Calculated properties

Compound & Symmetry & System & Theory & Remark & Result \\
\hline
tungsten disilicide & I4/mmm & Bi on the W site ($\mathrm{Bi_{W}}$) & PBEsol on r²SCAN geometries & not checked against measurements; may not be converged with the cell's size & heat of solution of bismuth (references: bulk Bi and bulk W) 7.64 eV \\
(NH$_2$ + H)/AlN(10$\bar{1}$0) at full coverage (one NH$_2$ atop each surface Al, one H atop each surface N) & - & band of the rock of NH2 bonded to Al (mixed with the Al-N stretch of NH2 bonded to Al; 2 modes per cell) at the reacting site after the step N-H* + MoO2Cl2 → N-MoO2Cl* + HCl, lateral cell size 0.9 nm² & r²SCAN+rVV10 & the product may have lower forms & relative weight of the specified vibration in the band 63 % \\
Si(OH)F$_2$-CH$_2$SiH$_3$ Si-C bond oxidation by aqueous H$_2$O$_2$ with F⁻, cluster model of SiC or SiCO & - & extra explicit H2O: 3, etchant: 1 M and preassociated, oxidation: multistep & ωB97M-V/SMD//B3LYP-D4 & this method missed its lab check; probably too high, as this functional overestimates saddles with a long O-O bond & ΔG‡ component at 25 °C from the electronic energy in vacuum 165.7 kJ/mol; continuum solvation component of the Gibbs free energy barrier at 25 °C -36.6 kJ/mol; contribution of the zero-point energy change to the free energy of activation at 25 °C -8.8 kJ/mol; thermal enthalpy part of the Gibbs energy barrier at 25 °C -2.4 kJ/mol; entropic component of the activation free energy (−TΔS, 25 °C) 7.1 kJ/mol \\
ZrSSe-on-ZrSe$_2$ bilayer with the ZrSSe layer ordered S-Zr-Se upward, in the intermediate stacking midway between AbC AcB and AbC BaC & - & stacking order: bottom → top, anions: uppercase, in-plane lattices: strained to match & rev-vdW-DF2 & not checked against measurements & electrostatic potential jump from the vacuum below to the vacuum above -48.4 mV \\
reaction of Ga(CH$_3$)$_3$ with CH$_3$CH$_2$OH to form Ga(CH$_3$CH$_2$O)(CH$_3$)$_2$ and CH$_4$ in the gas phase & - & - & PBE0-D3(BJ)//ωB97X-D3(BJ) & the same calculation in ωB97M-V missed its lab check on activation energies & ΔH‡ (298 K, singlet path, vs. separated reactants) 22.9 kJ/mol \\
niobium disilicide & P6$_2$22 & Mn diffusion by exchange with a vacancy, on the Nb sublattice, in a pair with one Nb vacancy & PBEsol on r²SCAN geometries & - & m_Mn at the TS 1.15 Bohr magnetons \\
thermal ALD of Ti5Si3 on Si/Ti-terminated Ti5Si3(0001) from Ti(CH3)Cl3, then SiH3CH3 & - & doses: 10 Pa for 2 s then 100 Pa for 10 s, with 5 s purges & a mean-field microkinetic model on RPBE//rev-vdW-DF2 (worse than guessing on published processes) & this model missed its lab check; growth from the precursor alone may be false; the model has no sink for the precursor's carbon, so any that stays limits growth; saturation is unsure, as dense layers rebuild the surface; no growth of Ti5Si3, with solid SiC favoured; that may be false, as this functional puts deposition too far uphill & net Si GPC at 400 °C 0.00 atoms/nm²; net Ti GPC at 400 °C 0.00 atoms/nm² \\
amorphous HfO$_2$ with 6.7 OH groups/nm² & - & O atom (bonded to S, and to Hf of the surface) of intact adsorbed SOCl2, adsorbate coverage of 0.84 per nm² & HSE06 ΔSCF on r²SCAN+rVV10 geometries & not checked against measurements; one small patch, and a learned potential made the glass; at best metastable, as a reacted form is lower & O 1s XPS chemical shift referenced to the O atom bonded to S in the free SOCl$_2$ molecule -1.51 eV \\
bare CoSi2(111), ending in a Si-Co-Si trilayer & - & ordered monolayer of the carboxylic acid C5H10O2 (R-COOH → RCOO* + ½ H2, R = butyl), 3.28 molecules per square nanometre, with 2 in the computational cell & rev-vdW-DF2 & this kind of calculation missed its lab check; such tilts were far too large & mean tilt angle θ of the tails relative to the surface normal 64.5 deg \\
wet-etch step in which aqueous H$_2$PO$_4$⁻ breaks the Zr-O bond of the ZrO$_2$ cluster model Zr(OH)$_3$-OZr(OH)$_3$ & - & plus 3 explicit H2O, etchant conc. 1 M, route beginning with attachment of the incoming group to the metal & ωB97M-V/C-PCM//B3LYP-D4 & this method missed its lab check; the metal has fewer neighbors than in many solids, so may react far more easily than its film; the metal may hold too few waters; ωB97M-V's barriers on metals are below measured ones; forms with a further bridge, which can be much lower, were left out & overall free-energy barrier ΔG‡ (25 °C, largest climb from the reactants or any earlier minimum) 54.4 kJ/mol; base-10 logarithm of the per-bond Eyring rate in s⁻¹ at 25 °C and an etchant concentration of 1 mol L⁻¹ 3.3 \\
(0001)-oriented wurtzite Al$_{0.67}$Sc$_{0.33}$N between shorted (111)-oriented platinum electrodes & - & 8 cation planes, zigzag-chain ordering, coherently strained fcc Pt, abrupt single-domain, Nb-substituted first electrode plane at the top interface, P away from the top interface & r²SCAN+rVV10 & the same calculation in HSE06 missed its lab check; an electrode reconstructed & electron barrier Φ$_e$ at the interface with negative bound polarization charge 0.83 eV; electron Schottky barrier height with polarization pointing toward the interface 2.28 eV; Φ$_p$ (P pointing away from the interface) 2.57 eV; Schottky barrier for holes Φ$_{Bp}$ (P toward the contact) 1.13 eV \\
Nb3 cluster adsorbed on graphene & - & unreacted on the surface & rev-vdW-DF2 & the same calculation in r2SCAN+rVV10 missed its lab check & heaped or upright minus flat-lying energy difference 1.12 eV \\
Rh(111) (clean surface) & - & C atom (bonded to 3 H and C; one of 3 alike) of intact adsorbed dicobalt hexacarbonyl tert-butylacetylene, adsorbate coverage of 1.01 per nm² & r²SCAN on r²SCAN+rVV10 geometries & partly dissociated, with a bond stretched by over 18%; at best metastable, as a reacted form is lower; a charge-transfer final state, so the main line may lie higher & Bader charge on C in the core-hole state, including the charge of the hole -1.10 e; ΔN$_{Bader}$ of the adsorbate (core-hole state minus ground state, overestimates charge transfer) 0.80 \\
Si(CH$_3$)$_2$ on θ-CuAl$_2$(101), Al/Cu termination & - & - & rev-vdW-DF2 & - & q$_{Bader}$(ads) -0.22 e; work-function difference between the surface with and without the adsorbate, one adsorbate per 1.41 nm² -0.34 eV; ω$_{max}$ of the adsorbate (harmonic) 3012 1/cm \\
Al$_{0.75}$Sc$_{0.25}$N:Zn,Zr (4.17 and 4.17 cat%, respectively), layered hexagonal structure with the layers fixed flat & - & fully relaxed, single Al$_{32}$Sc$_{12}$Zr$_2$Zn$_2$N$_{48}$ SQS & DFT (LDA) & the same calculation in HSE06 missed its lab check & theoretical VBM–CBM gap (counting any defect levels) 1.66 eV \\
VN & P-6m2 & Zn on V's site, rich limits set by the pure elements or spontaneous vacancies, ignoring other compounds & DFT (r2SCAN) & not checked against measurements; a structure wasn't relaxed in its final electronic state & Zn impurity formation energy in the V-rich limit, referenced to bulk Zn 4.77 eV; Zn impurity formation energy in the N-rich limit, referenced to bulk Zn 2.06 eV \\
purple plague & Fm$\bar{3}$m & Cd on the Al site ($\mathrm{Cd_{Al}}$) & optB86b-vdW on r²SCAN geometries & not checked against measurements & heat of solution of cadmium (references: bulk Cd and bulk Al) 0.73 eV \\
Ir(acac)3/purge/O$_3$/purge/H$_2$/purge recipe for thermal ALD of Ir on Ir(211) & - & doses: 10 Pa for 2 s then 100 Pa for 10 s then 100 Pa for 10 s, with 5 s purges, acac: acetylacetonate & a mean-field microkinetic model on r²SCAN+rVV10//rev-vdW-DF2 (worse than guessing on published processes) & this model missed its lab check; every site acts as a step edge in the model; the model has no sink for the precursor's carbon, so any that stays limits growth; no sign that the precursor is stable & T$_{max}$ of the ALD window (temperature scan from 50 to 400 °C) 400 °C \\
amorphous InGaZnO_x (In/Ga/Zn molar ratio 1/1/4) & - & O atom (bonded to 1 In and 3 Zn at 1.96 to 2.09 Å), sample 6, generated by quenching, no defect introduced & LAK on r²SCAN geometries & such values missed their lab check; a learned potential made the glass & nuclear quadrupole coupling constant C_Q of ¹⁷O -2.68 MHz \\
clean α-Al$_2$O$_3$(0001) surface & - & C atom (bonded to 3 H and N) of intact adsorbed MeNH2, adsorbate coverage of 0.73 per nm² & PBEsol ΔSCF on r²SCAN+rVV10 geometries & not checked against measurements & core-level C 1s binding-energy shift (relative to C bonded to 3 H and N in gaseous MeNH2) 0.37 eV \\
Li-doped zincblende Zn$_{0.67}$Mg$_{0.33}$O (8.33% cation substitution) with charge-compensating vacancies on 4.17% of the O sites & - & fully relaxed, single Zn$_{28}$Mg$_{16}$Li$_4$O$_{46}$ SQS & HSE06 on r²SCAN+rVV10 geometries & not checked against measurements & energy relative to the wurtzite-type (B4) structure 39.9 meV per formula unit \\
a free-standing (111) film of 6 cation layers cut from polar orthorhombic (Pca21) HfO2 & - & polar axis c, with 1 × (OH⁻ added on the positive face and H⁺ added on the negative face), doped with 2 Al for Hf and 1 O vacancy per 45 Å² cell, dopants in the outermost cation layer at the polarization's positive face & LDA on r²SCAN+rVV10 geometries & the same calculation in r2SCAN+rVV10 missed its lab check; includes a lasting rearrangement of the host; the doped film is only metastable with the dopants in the middle & solute segregation energy E$_{segr}$ from the film's mid-thickness (negative for favourable segregation) -0.884 eV per Al \\
aluminum phosphide & F$\bar{4}$3m & Mg_Al at the P core of the 30° Shockley partial dislocation, Burgers vector 1/6⟨112⟩, line along ⟨110⟩, glide plane (111), core structure: glide set, with its core atoms paired along the line, one defect per 15.5 Å of line & DFT (r2SCAN) & not checked against measurements & charge transition level ε(0/-1) in the bulk, relative to the VBM 0.12 eV \\
clean rutile TiO$_2$ (110) surface & - & ordered monolayer of the thiol C6H6S (R-SH → RS* + H*, R = phenyl, H* on a surface anion) & rev-vdW-DF2 & this kind of calculation missed its lab check; sensitive to the slab's thickness; at one density or more, not every molecule is bonded to the surface; at one density or more, protons moved, so the layer isn't quite the equation's product & energetically most favorable coverage on a per-molecule basis (out of 2.61, 3.49 and 5.23) 2.61 molecules/nm² \\
α-cristobalite SiO2(101) with 4.9 single silanols per nm² & - & reaction O-WF5* + HCOOH → O-WF4(O2CH)* + HF (co-reactant's ligand exchange; following O-H* + WF6 → O-WF5* + HF; the grafted W is bonded to one O of the surface), 1.63 nm² cell & HSE06-D3(BJ)//r²SCAN+rVV10 & r2SCAN+rVV10 missed its lab check on barriers; a higher saddle may lie on the way & energy barrier relative to the adsorbed reactants 1.13 eV; ΔE‡ relative to separated reactants 0.30 eV; E$_a$,rev (from adsorbed products) 0.52 eV; largest energy rise from any state to any later state along the reaction coordinate, including product desorption 1.15 eV \\
titanium monosilicide & Pnma & single additional Re atom, in a Si site, the original Si pushed off it & DFT (r2SCAN) & - & q$_{Bader}$(Re) -1.19 e; magnetic moment on the Re atom 0 Bohr magnetons; defect relaxation volume 24.5 Å³; closest Re-Si contact 2.31 Å; closest Re-Ti contact 2.48 Å \\
amorphous ternary oxide containing indium and gallium in a mole ratio of 2 to 1 & - & O atom (bonded to 4 In at 2.07 to 2.32 Å), sample 4, generated by quenching, no defect introduced & LAK on r²SCAN geometries & such values missed their lab check; a learned potential made the glass & nuclear quadrupole coupling constant C_Q of ¹⁷O -2.38 MHz \\
amorphous W$_{36}$Si$_{14}$N$_{50}$ with one W atom replaced by Li & - & site-averaged & DFT (r2SCAN) & not checked against measurements; a learned potential made the glass; only 1 site gave a value; sites were chosen for an easy hop of the host's atom & solute–vacancy binding energy for an adjacent W vacancy (positive = attraction) -0.30 eV; excess activation energy of vacancy-mediated hopping over W's own (hop barrier difference less vacancy binding) -1.01 eV \\
Nb$_4$N$_3$ & I4/mmm & Ni diffusion by exchange with a vacancy, on the Nb sublattice, in a pair with one Nb vacancy & RPBE on r²SCAN geometries & not checked against measurements & impurity–vacancy binding energy (positive if attractive) 0.55 eV \\
CH$_2$CN* dissociating to CHCN* + H* on Al/Cu-terminated η2-CuAl(001) (b < c < a) & - & - & rev-vdW-DF2 & not checked against measurements & reaction energy with each species adsorbed separately 0.31 eV \\
amorphous Y2Si2O7 & - & one N2 molecule, at one cell's bottleneck, in a ring of 3 Y, 2 Si and 5 O atoms, centred 1.74 Å from the nearest atom of the undisturbed glass, closest contact N to O 2.27 Å & PBE0-D3(BJ) on r²SCAN+rVV10 geometries & not checked against measurements; a learned potential made the glass; bonds of the glass change; a lower path may be missing & overall permeation barrier along the optimal minimum-energy path (MEP) through the glass, referenced to the isolated gas species 2.78 eV; diffusion activation energy E$_D$ (maximum along the most favourable pathway through the glass, measured from the most stable site) 2.38 eV \\
amorphous InGaZnO_x (In/Ga/Zn molar ratio 1/3/6) & - & O atom (bonded to 2 Ga and 1 Zn; 2.64 Å from the defect) at an O vacancy holding one H (charge -1; as H on metal; the missing O was bonded to 1 Ga and 3 Zn; nearest metals Zn at 1.7 Å, Ga at 1.8 Å, Zn at 2.1 Å, Zn at 2.1 Å and Ga at 3.4 Å) & DFT (r2SCAN) & not checked against measurements; a learned potential made the glass; it may ionize in a larger cell; metals trap two of the electrons, and in HSE06 such forms are almost never as stable as charge +1; without the cell's charged background, about 0.2 eV higher per unit of positive charge; with the core hole its sign may differ & initial-state oxygen 1s core-electron binding energy minus its mean value in the film without defects -0.12 eV; initial-state O 1s core-level binding energy shift relative to the same atom in the defect-free structure -0.12 eV \\